formula & symmetry & case & theory & remark & result \\
\hline
thermal atomic layer deposition of Rh on Rh(111) using Rh(CH$_2$CHCH$_2$)$_3$, O$_2$ and NH$_3$, pulsed in that order & - & doses: 10 Pa for 2 s then 100 Pa for 10 s then 100 Pa for 10 s, with 5 s purges & a mean-field microkinetic model on r2SCAN+rVV10//rev-vdW-DF2 (worse than guessing on published processes) & this model missed its lab check; the model has no sink for the precursor's carbon, so any that stays limits growth; the slab's lower magnetic state isn't used; self-limited growth & net Rh GPC at 200 °C 1.4 atoms/nm²; net Rh GPC at 300 °C 1.5 atoms/nm²; net Rh GPC at 400 °C 1.7 atoms/nm² \\
ScCl⁻ + Cl dissociation channel of electron attachment to an isolated ScCl$_2$ molecule & - & - & CCSD(T)//ωB97X-D3(BJ) & not checked against measurements & thermochemical threshold at 0 K 3.66 eV \\
Zr$_5$Sn$_3$B & P6$_3$/mcm, hexagonal & structure optimized with r2SCAN & PBEsol + Boltzmann transport with a constant relaxation time & the same calculation in r2SCAN missed its lab check on Hall coefficients for a constant mean free path; the mean Hall coefficient's sign depends on the scattering that is assumed; so anisotropic that a polycrystal's value can lie far from the mean & ordinary Hall effect (OHE) coefficient in a weak a-axis magnetic field at 295 K (negative for electrons) 2.00 ×10⁻¹⁰ m³/C; initial slope dρ_H/dB of the ordinary Hall resistivity at 295 K for B ∥ c (negative if electron-like) -0.297 ×10⁻¹⁰ m³/C; orientation-averaged normal Hall coefficient at 295 K (low field, negative for n-type conduction) 1.23 ×10⁻¹⁰ m³/C \\
aqueous conversion of [Zr(SO3)(OH)2(H2O)4] (dodecahedral, singlet, ligand bound by 2 O) to [Zr(SO3)(OH)2(H2O)3] (pentagonal bipyramidal, singlet, ligand bound by 2 O) & - & balanced by liquid water; ligand, in any protonation state: sulfite & LC-ωPBE-D3(BJ)/SMD//B3LYP-D4 with no outer waters & not checked against measurements & standard Gibbs free energy change at 25 °C -27.9 kJ/mol \\
SiC & P6$_3$mc, hexagonal & single Shockley fault with Zhdanov notation (1,3) on (0001), 4H stacking, Zhdanov indices ordered towards the Si-face side & LDA on r2SCAN geometries & - & fault-induced potential step ΔV (electron potential energy), crossing towards the cation face -0.001 eV \\
amorphous Ga-Zn oxide (Ga:Zn = 1:1) & - & Zn atom (bonded to 4 O; 3.89 Å from the defect) at interstitial H (charge +1; as a hydroxyl; nearest metals Ga at 2.2 Å, Zn at 2.4 Å, Zn at 2.5 Å, Zn at 2.6 Å and Ga at 2.7 Å) & r2SCAN & such values missed their lab check; a learned potential made the glass & nuclear quadrupole coupling constant C_Q of ⁶⁷Zn 9.6 MHz; electric field gradient asymmetry parameter 0.06 \\
electron-induced dipolar dissociation of gaseous HfCl(OH)$_2$ into Cl⁻ and Hf(OH)$_2$⁺ & - & - & r2SCAN-D4//ωB97X-D3(BJ) & not checked against measurements & thermochemical threshold at 0 K 8.19 eV \\
rearranged form of bare β-Ga2O3(010) & - & recoil ejection of O from the surface, O recoil perpendicular to and away from the surface, outermost site, 2 O–Ga surface bonds, cell area 1.37 nm², 0 K & r2SCAN & - & mean length of its O-Ga bonds to the surface (before the kick) 1.83 Å; QTAIM charge of the kicked O atom prior to the kick -1.18 e; mean Bader charge on the bonded Ga neighbors before the kick 1.87 e \\
m-ZrO$_2$($\bar{1}$11), clean surface & - & etch step *Zr + *OH + HF(g) → *Zr-F + H2O(g) (HF turning OH into H2O; once the site has reacted with 1 HF), 1.33 nm² supercell & ωB97M-V//r2SCAN+rVV10 & not checked against measurements; no saddle was found; the barrier from the intact adsorbed state is unknown & effective activation energy E$_a$,eff (largest uphill climb from any state to a later one, desorption included) 0.69 eV \\
gaseous RhF5 & - & - & ωB97X-D3(BJ) & - & net dipole moment 1.13 D \\
non-crystalline In–Ga–Zn oxide with [In]:[Ga]:[Zn] = 5:1:3 & - & Zn atom (bonded to 4 O at 1.91 to 1.99 Å), pristine, quenched model 1 & r2SCAN & such values missed their lab check; a learned potential made the glass & nuclear quadrupole coupling constant C_Q of ⁶⁷Zn -14.2 MHz; electric field gradient asymmetry parameter 0.55 \\
HfZrO4 & Pc & vacancy of Zr next to interstitial H, polar orthorhombic phase, Hf and Zr in alternate (001) planes, charge -3, atom: O with 1 H at 0.97 Å, 1 Hf at 2.14 Å and 1 Zr at 2.17 Å, 1.0 Å from the defect & PBEsol ΔSCF on r2SCAN geometries & such values missed their lab check & oxygen 1s core-electron binding energy minus its value at the same site in the defect-free lattice 0.87 eV; O 1s core-level binding energy shift relative to the average over O sites in the perfect crystal 0.65 eV \\
α-cristobalite SiO$_2$(101) with single silanols (one OH per surface Si) at 4.9 per nm² & - & reaction O-Hf(NEt2)3* + H2O + H2O → O-Hf(NEt2)2(OH)* + HNEt2 + H2O (co-reactant's ligand exchange; following O-H* + Hf(NEt2)4 → O-Hf(NEt2)3* + HNEt2; the grafted Hf is bonded to one O and one OH of the surface), 1.63 nm² supercell & RPBE//r2SCAN+rVV10 & r2SCAN+rVV10 missed its lab check on barriers; a barrierless path may exist; a higher saddle may lie on the way; a lower path may exist; other bonds change too & reverse barrier from the adsorbed products 1.41 eV; maximum uphill energy along the full pathway through desorption, from any state to any later one 0.71 eV \\
breaking of the Si-Ge bond in a cluster model of SiGe, Si(GeH$_3$)(OH)$_2$-GeH$_3$, by HF with H$_3$O⁺ participation in the aqueous phase & - & with 3 extra water molecules treated explicitly, 1 mol L⁻¹ preassembled etchant, via an associative pathway & ωB97M-V/SMD//B3LYP-D4 & this method missed its lab check; in ωB97M-V/SMD it lies below a neighboring minimum, so is no barrier from that side & relative free energy of TS3 (2 H transfers, 25 °C, isolated reactants = 0) 58.5 kJ/mol \\
reaction Al(dmap)I2* → Al(dmap)I* + I* on Al/Ni-terminated NiAl(110) & - & dmap: 1-dimethylamino-2-propoxide & optB88-vdW//rev-vdW-DF2 & the same calculation in rev-vdW-DF2 missed its lab check; a bond is so stretched that an adsorbate may be little more than its pieces; the barrier may be far too high, as the path may not begin at the reactant's lowest pose; the path may not begin at the reactant's pose; no saddle was found on the path & barrier along the proposed path, relative to the adsorbed reactant 0.56 eV \\
clean (110) facet of W & - & dimethylbis(methylcyclopentadienyl)hafnium adsorbed on a full inhibitor layer of aniline (bound by aniline → C6H6N* + ½ H2; 2.0 per nm²), supercell area 1.48 nm², p$_{gas}$ = 10 Pa & transition-state theory on rev-vdW-DF2//r2SCAN+rVV10 & not checked against measurements; with estimated vibrations & log10 θ$_{eq}$ of the intact molecule at 250 °C, neglecting reactions -6.4 \\